First-principles data

r2SCAN+U gives orthorhombic K2FeF5 (Pnma, no. 62) a formation energy relative to the convex hull of 0.0 meV per atom and a volumetric mass density of 3.18 g cm⁻³. When K2FeF5 (orthorhombic, Pn2_1a, Pna21) is measured, the density is 3.16 g/cm³ (measured density).
r2SCAN meta-GGA gives KBiGeO4 (P21/m) a formation energy relative to the convex hull of 41 meV per atom, a cohesive energy of 4.29 eV atom⁻¹, a volumetric mass density of 5.11 g cm⁻³ and a formation energy per atom including spin-orbit coupling of -1.607 eV atom⁻¹.
r2SCAN meta-GGA gives tetragonal Gd4Si2O7S3 (I4_1/amd, no. 141) a formation energy relative to the convex hull of 0.0 meV per atom, a cohesive energy of 6.52 eV atom⁻¹ and a volumetric mass density of 6.19 g cm⁻³. Experiment gives it a density of 6.21 g/cm³ (calculated from X-ray cell).
r2SCAN+U gives monoclinic RbCrSnO4 (Pm, no. 6) a formation energy relative to the convex hull of 4 meV per atom, a volumetric mass density of 4.86 g cm⁻³ and a formation energy per atom including spin-orbit coupling of -2.068 eV atom⁻¹.